First-principles data

Task: estimate the HSE06 result for Sc4SbTe3 (100) [I4/mmm] (8.7 Å thick).
Answer: density of states within about 0.2 eV of the Fermi level 0.472 states/eV per atom

Q: What does HSE06 give for Ru2WTa3 (101) [P4/mmm] (9.0 Å thick)?
A: The density of states within about 0.2 eV of the Fermi level is 0.521 states/eV per atom.

Q: What does vdW-DF2 give for the (11-20) surface of SrGa5 [P6/mmm] (11.4 Å film) (remark: doubtful)?
A: The density of states within about 0.2 eV of the Fermi level is 0.550 states/eV per atom.

Task: estimate the PBEsol result for NiHf2P (010) [P21/m] (7.1 Å thick).
Answer: density of states within about 0.2 eV of the Fermi level 0.817 states/eV per atom